{"formula": "V4OsSb2", "sg": "I4/mcm", "xc": "GGA-PBE", "magnetic moment per atom [μB per atom]": 0.00}
{"formula": "In2MnSnTe4", "sg": "I-42m", "case": "+1.6% biaxial strain in the (001) plane, other dimensions held", "xc": "GGA-PBE", "magnetic moment per atom [μB per atom]": 0.00}